| formula | space group | method | V/N [Å3/atom] |
|---|---|---|---|
| ZrOsB | I41/amd | r2SCAN | 13.5 |
| K2Fe2SiO6 | P43 | r²SCAN+U | 16.4 |